Computed values

Compound	Symmetry	Case	Method	Density of states within about 0.2 eV of the Fermi level [states/eV per atom]	Energy relative to the unstrained cell [meV/atom]	Mean in-plane stress, positive in tension [GPa]
tetragonal Pd2Ta5	I4/mmm, #139	+2.4% biaxial strain in the (001) plane, other dimensions held	PBEsol	0.887	27.57	10.20